Calculated properties

crystal	system	functional	remark	result
SiH2(NEt2)2 adsorbed on amorphous Al2O3 with 7.2 OH per nm²	coverage 0.45 per nm², intact	r²SCAN+rVV10	one small patch, and a learned potential made the glass; the surface is metastable, as it has a lower form	net charge of the adsorbed species by Bader partitioning 0.04 e; adsorption-induced vacuum level shift -0.53 eV
atomic N adsorbed on fluorinated rutile TiO2(110), with 5.2 terminal F and 5.2 bridging F per nm²	coverage 0.87 per nm²	r²SCAN+rVV10	the surface is metastable, as it has a lower form	shortest bond from adsorbate N to surface Ti 1.95 Å; shortest bond from adsorbate N to surface O 1.38 Å
clean W(100)	one impact of a neutral 25 eV He atom, incident along the normal, on a line that passes 1.46 Å from W at the top and 1.59 Å from W at the top, slab at 0 K, depths below the host's highest atom, negative above it	r²SCAN molecular dynamics	one trajectory, not a mean	instantaneous slab kinetic energy (t = 97.1 fs) 3.73 eV; instantaneous slab kinetic energy (t = 142.6 fs) 5.76 eV; instantaneous slab kinetic energy (t = 226.6 fs) 4.80 eV
Ir(CH3C(O)CC(CH3)O)(C2H4)2/Ir(111) adsorption system	-	r²SCAN+rVV10//rev-vdW-DF2	the same calculation in rev-vdW-DF2 missed its lab check; some starts fell apart, so it may be short-lived	formation energy w.r.t. Ir(s) + CH4(g) + H2O(g) + H2(g) 8.68 eV